r2SCAN predicts that Ag2MgSSe3Si (Pc) has a formation energy of -0.67 eV/atom.
r2SCAN predicts that the (111) surface of BGeTa4 (P4/mcc) has a surface energy of 2.92 J/m2.
r2SCAN predicts that Zr2AlC MAX phase (P63/mmc) has a net magnetic moment of 0.00 μB/atom.
r2SCAN+rVV10 gives Rb2AgTbCl6 (Fm-3m) a shear modulus of 11 GPa and a Young's modulus of 29 GPa.
r2SCAN gives Ag3S4Si (I-42m) a volume of 21.7 Å³/atom.
r2SCAN+rVV10 gives PbGa2Te2Se2 (Cccm) a density of 6.19 g/cm³, an energy above competing phases of 33 meV/atom and a cohesive energy of 3.33 eV/atom.
r2SCAN+rVV10 gives the (10-12) surface of SbSc4Te3 (P63/mmc) a work function of 3.41 eV.
TASK predicts that ordered Mg0.25Cd0.25Zn0.5Te (I-4) has a calculated excess of the least direct gap over the band gap in TASK of 0.00 eV.
HSE06 predicts that BiO4Zr (P-1) has a calculated least direct gap of 2.51 eV, a density of 7.64 g/cm³ and an energy above competing phases of 57 meV/atom.
r2SCAN gives LiScSi2 (Pnma) a shear modulus of 45 GPa and a Young's modulus of 111 GPa.
r2SCAN+rVV10 gives AgAlSe4Zn2 (I-42m) a volume of 23.3 Å³/atom.
Boltzmann equation in r2SCAN+U gives MoO3Y (Pnma) a share of the lattice thermal conductivity that is tunnelling between modes in r2SCAN+U at 300 K of 29.49 % and a mean width of the phonons, as a share of their frequency, in r2SCAN+U at 300 K of 6.5 %.